DFT results

[r2SCAN meta-GGA] RuSi (Pm-3m), (112)[11-1] shear loading, all other σ_ij = 0: minimum acoustic wave modulus ρv_min² (7% shear strain) = 75.1 GPa, minimum acoustic wave modulus ρv_min² (10.5% shear strain) = 64.3 GPa